* β-Si3N4(0001) with 6.0 NH2 and 6.0 NH per nm², reaction N-H* + SiMe3(NEt2) → N-SiMe3* + HNEt2 (first ligand exchange), 1.50 nm² cell: HSE06-D3(BJ)//r2SCAN+rVV10 (remark: not checked against measurements; includes a rearrangement after desorption; the by-product is still bonded) E_des (product) -1.54 eV
* Si dangling bond back-bonded to two Si and one O near the interface of the HfO₂/SiO₂/Si(001) stack, 0.5 Å into the Si from interface 4, the lower (001) face of Si against SiO2, total charge +1, reaction: Si-H + H on an anion → bare Si + H2: HSE06 + transition-state theory with a kT/h prefactor (remark: one path at one site in one model; this method missed its lab check) log10 of the ZPE-corrected reverse rate constant in s⁻¹ at 125 °C 6.2, log10 of the ZPE-corrected reverse rate constant in s⁻¹ at 400 °C 9.2
* wurtzite-structure ZnO with 33.3% of its cation sites occupied by Mg, (0001) film, -2% epitaxial strain, one Zn₃₂Mg₁₆O₄₈ SQS supercell: GGA-PBEsol (remark: not checked against measurements) electromechanical coupling factor kt² 6.4 %
* α-Al₂O₃ (0001) (hydroxylated, bridging OH: 15.3 nm⁻²), adsorbed product of the step O-H* + Mo(NtBu)2(NMe2)2 → O-Mo(NtBu)2(NMe2)* + HNMe2, coverage = 0.73/nm2: r2SCAN on r2SCAN+rVV10 geometries (remark: the product may have lower forms) adsorbate-induced vacuum level shift relative to the adsorbate-free surface -0.21 eV
* gas-phase dissociative ionization e⁻ + HiPr-fmd → CH3CHNCHNHCH(CH3)2⁺ + CH3 + 2 e⁻, parent molecule: N,N'-diisopropylformamidine: r2SCAN-D4//ωB97X-D3(BJ) thermochemical reaction threshold ΔE(0 K) 8.47 eV
* InGaZnO₄ in P2/m, oxygen self-interstitial paired with tin substituting for gallium, Ga and Zn ordered in rows, charge 0, spin 1/2, about C1 symmetry, nucleus: O with 1 Ga at 1.96 Å and 3 In at 2.14 to 2.32 Å, 2.38 Å from the atom with the most spin: PBEsol on HSE06 geometries (remark: this charge is never the stable one) isotropic ¹⁷O hyperfine constant A_iso -27.4 MHz, ¹⁷O dipolar hyperfine coupling T (A∥ = a_iso + 2T) -19.0 MHz, CQ(¹⁷O) -1.69 MHz, N↑ − N↓ in the atom's Voronoi cell 0.117 electrons
* cristobalite-like GeSe₂ in I-42d, tantalum substituting for germanium: r2SCAN+rVV10 with HSE06 band edges (remark: spin-orbit coupling matters here, and is left out; less sure for a partly filled d or f shell; a charge may not be stable; this method missed its lab check) (1-/0) defect level above the top of the valence band 1.59 eV, (1-/0) defect level below the bottom of the conduction band 0.79 eV, (2-/1-) defect level above the top of the valence band 1.81 eV, (2-/1-) defect level below the bottom of the conduction band 0.56 eV
* amorphous Ta2O5 with 4.7 OH per nm², reaction [C6H5N]H* + HfCl4 → [C6H5N]HfCl3* + HCl at a full inhibitor layer of aniline (bound by aniline + OH* → C6H6N* + H2O; 3.9 per nm²), 1.27 nm² cell: r2SCAN+rVV10 (remark: one patch of a glass that a learned potential made; the slab has a lower form) dTS(H–Cl), reacting atoms 1.33 Å, dTS(Hf–N), reacting atoms 2.10 Å, dTS(N–H), reacting atoms 1.96 Å, dTS(Hf–Cl), reacting atoms 2.71 Å